Simulation summary

r²SCAN+rVV10 run on tetragonal P42/nmc HfO2 co-doped with Al on 3.12% of cation sites and F on 1.56% of anion sites, cell and ions relaxed to zero stress, single Hf31AlO63F SQS cell (remark: the tetragonal cell is distorted, and is tetragonal only on average) finished: effective coordination number of fluorine = 1.1, mean bond length around F = 1.889 Å
r²SCAN+rVV10 run on antipolar Pbca ZrO2 co-doped with 3.12% Sc on the cation sublattice and 1.56% F on the anion sublattice, cell and ions relaxed to zero stress, single Zr31ScO63F SQS cell finished: effective coordination number of fluorine = 2.9, mean bond length around F = 2.221 Å
r²SCAN+rVV10 run on tetragonal (P42/nmc) HfO2 with Al on 12.5% of the cation sites and F on 6.25% of the anion sites, stress-free, one quasi-random Hf28Al4O60F4 cell (remark: the tetragonal cell is distorted, and is tetragonal only on average) finished: effective coordination number of fluorine = 1.7, mean bond length around F = 1.975 Å
r²SCAN+rVV10 run on non-polar orthorhombic (Pbcn) HfO2 with La on 6.25% of the cation sites and F on 3.12% of the anion sites, stress-free, one quasi-random Hf30La2O62F2 cell finished: effective coordination number of fluorine = 2.6, mean bond length around F = 2.237 Å
r²SCAN+rVV10 run on monoclinic (P21/c) ZrO2 with Sc on 12.5% of the cation sites and F on 6.25% of the anion sites, stress-free, one quasi-random Zr28Sc4O60F4 cell finished: effective coordination number of fluorine = 2.9, mean bond length around F = 2.196 Å
r²SCAN+rVV10 run on antipolar Pbca HfO2 co-doped with 12.5% Y on the cation sublattice and 6.25% F on the anion sublattice, cell and ions relaxed to zero stress, single Hf28Y4O60F4 SQS cell finished: effective coordination number of fluorine = 2.8, mean bond length around F = 2.232 Å
r²SCAN+rVV10 run on aluminum and fluorine co-doped monoclinic ZrO2 (P21/c) with cation-site and anion-site dopant fractions of 6.25% and 3.12% respectively, cell and ions relaxed to zero stress, single Zr30Al2O62F2 SQS cell finished: effective coordination number of fluorine = 2.4, mean bond length around F = 2.118 Å